Computed values

Q: What does r²SCAN+U+rVV10 give for GaCuCl<sub>4</sub> (#112) (temperature: 300)?
A: The lattice thermal conductivity in its best direction at 300 K by the Boltzmann equation in r2SCAN+U is 0.95 W/(m K), the mean lattice thermal conductivity with one isotope of each element at 300 K by the Boltzmann equation in r2SCAN+U is 0.76 W/(m K), the share of the heat-carrying phonons' scattering that is by four-phonon collisions at 300 K by the Boltzmann equation in r2SCAN+U is 23.8 %, the free path beyond which half of the heat is carried at 300 K by the Boltzmann equation in r2SCAN+U is 14.0 nm, the lattice thermal conductivity along a at 300 K by the Boltzmann equation in r2SCAN+U is 0.66 W/(m K) and the lattice thermal conductivity along b at 300 K by the Boltzmann equation in r2SCAN+U is 0.66 W/(m K).

Task: estimate the r²SCAN result for In<sub>2</sub>LiAsSe<sub>2</sub> (#119).
Answer: net moment 0.0 μB per atom